Simulation summary

bare TiN(111), ending in Ti | rev-vdW-DF2 | d-band centre of top-layer Ti with respect to E$_{F}$ 1.06 eV
surface dissociation step NiCl$_{2}$* + * → NiCl* + Cl* on Ni/Si-terminated NiSi(111) | rev-vdW-DF2 (remark: this method puts whole depositions too far uphill) | reaction energy E$_{rxn}$, non-interacting separate adsorbates -0.75 eV
TiAl$_{3}$ [I4/mmm, #139], aluminum-site palladium, most stable of the symmetry-inequivalent sites | RPBE on r2SCAN geometries (remark: not checked against measurements) | Pd impurity formation energy, referenced to bulk Pd and bulk Al -0.23 eV
YAG (Y3Al5O12) [Ia-3d], Ru on Y's site | DD-RSH-CAM (remark: less sure for a partly filled d or f shell; the host's gap may be too wide) | ε(−/2−) − E$_{v}$ 7.12 eV | E$_{c}$ − ε(−/2−) 0.97 eV
phosphosilicate glass (PSG) with P:Si = 1:8 (Si$_{32}$P$_{4}$O$_{74}$ model), one H2O molecule, lowest-energy interstitial site of one cell, centre 2.42 Å from the nearest pristine host atom, shortest contact with the host H···O 1.67 Å | rev-vdW-DF2 on r2SCAN+rVV10 geometries (remark: not checked against measurements; the glass is a bond-switching model) | insertion energy (from the gas phase, negative when bound) -0.48 eV
aqueous cleavage of the Si-Si bond of SiH(OSiH3)(SiH3)-SiH3 (a cluster model of silicon's native oxide) by F⁻, 3 extra explicit H2O, [etchant] = 1 M, associative pathway | ωB97M-V/C-PCM//B3LYP-D4 (remark: this method missed its lab check; the change with temperature is unreliable; B3LYP-D4 and ωB97M-V disagree, so the saddle may be misplaced) | decadic logarithm of the Eyring–Polanyi rate per bond in s⁻¹ at 80 °C with etchant at 1 mol dm⁻³ 2.4
Si [Fd$\bar{3}$m, #227], C substituting for Si at the interstitial-type Frank partial, Burgers vector 1/3⟨111⟩, line along ⟨110⟩, fault plane (111), core structure: 5/7 ring, with every atom fourfold, one defect per 15.4 Å of line | dielectric-dependent r2SCAN hybrid on r2SCAN geometries (remark: the same calculation in r2SCAN missed its lab check) | defect–dislocation interaction energy at defect charge q = 0, with attraction counted as positive 1.69 eV
capture of a free electron by vapor-phase Ni(CO)$_{4}$ with dissociation to Ni(CO)$_{3}$⁻ + CO | PBE0-D3(BJ)//ωB97X-D3(BJ) (remark: not checked against measurements; the double hybrid and the other functionals disagree) | thermochemical threshold at 0 K -0.07 eV
reaction Ru(C6H6)(chd)* → Ru(cyclo[CCHCHCHCHCH])(chd)* + H* on Ru(0001) precovered with 3.8 NH per nm², 1.59 nm² cell, chd: 1,3-cyclohexadiene | harmonic transition-state theory on optB88-vdW//rev-vdW-DF2 (remark: the same calculation in rev-vdW-DF2 missed its lab check on clean surfaces' barriers; may be too fast, as any rise to the separated fragments isn't counted) | 200 °C forward rate constant, log10(k/s⁻¹) 6.3 | 300 °C forward rate constant, log10(k/s⁻¹) 7.5 | 400 °C forward rate constant, log10(k/s⁻¹) 8.3
F–Ba pair (neutral atoms, isolated), lowest electronic state found, relative to the separated-atom limit | scalar-relativistic Hartree-Fock (remark: not checked against measurements) | interaction energy ΔE$_{int}$ at 0.5 Å 967.4 eV | interaction energy ΔE$_{int}$ at 0.6 Å 563.0 eV | interaction energy ΔE$_{int}$ at 0.7 Å 349.1 eV | interaction energy ΔE$_{int}$ at 0.8 Å 215.6 eV | interaction energy ΔE$_{int}$ at 0.9 Å 129.1 eV | interaction energy ΔE$_{int}$ at 1 Å 76.68 eV
amorphous HfO$_{2}$ with 6.7 OH/nm², inhibitor layer of ethanol (bound by EtOH + OH* → C2H5O* + H2O), 1.19 nm² of surface per supercell | optB88-vdW//r2SCAN+rVV10 (remark: r2SCAN+rVV10 missed its lab check on layers' densities and losses; one patch of a glass that a learned potential made) | saturation packing density, limited by available sites or by a loss of over 0.7 eV in energy gain relative to the first molecule 5.9 molecules per nm²
gaseous GeCl3SiH3 | ωB97X-D3(BJ) | net dipole moment 2.91 D
Al3Ta [I4/mmm], off-center C on Ta's site, D022 structure | LAK + defect scattering theory (remark: not checked against measurements; only the initial slope, as a whole at.% may add far less; a host atom left its site as it relaxed; spin-orbit coupling would change it; another form has nearly the same energy) | direction-averaged residual resistivity per atomic percent in the dilute limit 174 μΩ cm per at.%
second intermediate in the aqueous cleavage of the Si-Si bond of SiF-Si at a corner of a ten-atom cage cut from silicon and capped with H, as on a (111) face (a cluster model of silicon) by F⁻, 3 further explicit waters, etchant at 1 mol/L, associative path; at this point: with the bond broken and a new group on the center | B3LYP-D4/C-PCM | Si-Si bond distance (bond to the leaving group) 3.784 angstrom
HfO$_{2}$/SiO$_{2}$ gate stack on Si(001), O atom (bonded to 2 Si at 1.60 to 1.73 Å with an angle of 159°; 3.3 Å from the defect's centre; at the Si/SiO2 interface at the channel's upper face) at interstitial H (charge -1; 0.4 Å into the Si from the Si/SiO2 interface at the channel's upper face) in a stack | PBEsol ΔSCF on HSE06 geometries (remark: atoms' shifts narrowly missed their lab check; one small model of the interface) | ΔE$_{B}$(O 1s) relative to the average inside the defect-free amorphous SiO$_{2}$ on the upper channel surface -2.12 eV | initial-state part of the O 1s shift (relative to the mean line inside the amorphous SiO2 on the channel's upper face without the defect) -0.95 eV | final-state (screening) part of the O 1s shift (relative to the mean line inside the amorphous SiO2 on the channel's upper face without the defect) -1.17 eV
adsorbed SiOC(CH$_{3}$)(CHC(CH$_{3}$)(O)) on IrSi(011) (Si termination, lattice parameters b < a < c) | rev-vdW-DF2 | d(O–Si) in the adsorbate 1.63 angstrom